* AgMo(010) (P2_1/m, monoclinic), 12.3 Å slab: MACE-MPA-0 (machine-learned potential) surface energy 1.58 J/m2
* ordered Ge0.5Si0.5O2(100) (C2/m, monoclinic), 4.4 Å slab: PBEsol+D3(BJ) (remark: doubtful: it includes the strain energy of another functional's geometry) surface energy 2.26 J/m2